DFT results

PdCu$_{4}$As in F$\bar{4}$3m, no. 216 | WC | E$_{form}$ 0.1 eV/atom
ordered In$_{0.5}$Ga$_{0.5}$N in P$\bar{4}$m2, no. 115 | r²SCAN | volume 13 Å3/atom